Simulation summary

crystal; symmetry; system; functional; remark; result
orthorhombic LaPdIn₂(001); Cmcm; 14.9 Å film; SevenNet-0 (machine-learned potential); -; γ_surf 0.7 J/m^2
D022 NbPd3; I4/mmm; Re substituting for Pd (site 1 of 2), 1 in 27; rev-vdW-DF2; -; density of electronic states g(E) within roughly 0.4 eV on either side of the Fermi level 0.574 states/eV per atom
rhombohedral ordered Sn₀.₅Ge₀.₅Se₀.₅Te₀.₅(010); R3m; 8.3 Å film; PET-MAD-S 1.6 (machine-learned potential); -; γ_surf 0.3 J/m^2
orthorhombic Y₄Zr₄BiSb₃; Amm2; -; r²SCAN; -; average distance from Bi to its 9 nearest neighbors 3.133 Å
monoclinic Nb₂Mo₃S₇Se₃; Cm; neutral sulfur-on-molybdenum antisite defect (next to 4 S and 2 Se), 45-atom cell; r2SCAN+D3(BJ); -; density of electronic states g(E) within roughly 0.4 eV on either side of the Fermi level 0.347 states/eV per atom
La2PtAl6Si4; R-3m; -; HSE06; -; calculated electronic band gap 0.0 eV
orthorhombic Hf₂CoAl₈; Cmmm; lead-for-aluminum substitution (site 1 of 3), 1 in 24; HSE06; -; density of electronic states g(E) within roughly 0.4 eV on either side of the Fermi level 0.300 states/eV per atom
tetragonal Sc₂NiAg; P4/mmm; neutral silver-on-scandium antisite defect, 32-atom cell, from the pure elements; HSE06; doubtful: it includes the strain energy of another functional's geometry; formation energy E_f 0.5 eV
cubic Cu₂Sn₃Pb; Pn3̄m; -; HISS; doubtful; "density of electronic states g(E) within roughly 0.4 eV on either side of the Fermi level 0.469 states/eV per atom; ΔE_mix vs. Fm3̄m CuSn₂ and Fm3̄m CuPb₂ 15.99 meV per atom"
rhombohedral ordered Ta₀.₆₂₅Nb₀.₃₇₅C; R3̄m; oxygen-for-carbon substitution (site 1 of 4), 4.17% O; r²SCAN; -; density of electronic states g(E) within roughly 0.4 eV on either side of the Fermi level 0.315 states/eV per atom
PtAg; -; (10-11) film, about 9 Å thick ({20-21} on the underlying hexagonal axes), with Cu for the outermost Ag; HSE06; -; density of electronic states g(E) within roughly 0.2 eV on either side of the Fermi level 0.530 states/eV per atom
T′-La2CuO4; I4/mmm; C substituting for O (6-fold site), 1 in 20; r²SCAN; -; "lattice parameter along the a axis 3.998 Å; c 12.72 Å; average distance from the dopant site to its 2 nearest neighbors 1.885 Å; relative change in volume per atom 1.072 %"
orthorhombic aluminium vanadate (AlVO₄); Cmcm; -; PBEsol; -; K0 114 GPa
tetragonal Co₆Pd(100); I4/mmm; 5.1 Å film; r²SCAN; doubtful: the cells may differ in a second way, such as a distortion that only some of them made, so their differences needn't come from the stated change; γ_surf 2.4 J/m^2
cubic ZrCu₂Zn(110); Fm3̄m; 10.8 Å film; LDA; doubtful: it includes the strain energy of another functional's geometry; γ_surf 2.0 J/m^2
monoclinic Rb₂BaCd₂Se₃S; Cm; -; PBEsol; -; cell volume per atom 32 Å³ per atom
cubic ordered Sn₀.₅Ge₂Si₀.₅N₄; F4̄3m; gallium-for-germanium substitution, 6.25% Ga; r²SCAN; -; "lattice parameter along the a axis 8.303 Å; average distance from the dopant site to its 6 nearest neighbors 2.059 Å; relative change in volume per atom 0.259 %"
hexagonal FeCoPt(112̄0); P6̄m2; 8.2 Å film; PBEsol; -; γ_surf 2.2 J/m^2
wurtzite-derived Zn₃MoN₄; -; oxygen-for-nitrogen substitution (site 2 of 3), 1 in 16; vdW-DF-cx; -; "total spin moment per cell 0.903 μ_B; maximum local spin moment 0.309 μ_B"
SrSn5Te6; C2/m; -; SevenNet-0 (machine-learned potential); without LO-TO splitting; highest-frequency Γ mode without LO–TO splitting 123 cm^-1
tetragonal Ta₆Mo(001); I4/mmm; 11.5 Å film; r2SCAN+SOC; -; density of electronic states g(E) within roughly 0.2 eV on either side of the Fermi level 0.964 states/eV per atom
rhombohedral ordered PdGa₀.₂₅Al₀.₇₅; R3; neutral missing palladium atom (13-fold site), 32-atom cell; r²SCAN; -; density of electronic states g(E) within roughly 0.4 eV on either side of the Fermi level 0.278 states/eV per atom
hexagonal ZrMo₂N₃; P6₃/mcm; -; PET-OMat-S (machine-learned potential); -; K0 289 GPa
TiRu4Ge3; I4/mmm; (100) surface, 10.6 Å film; BEEF-vdW; -; work function φ 4.9 eV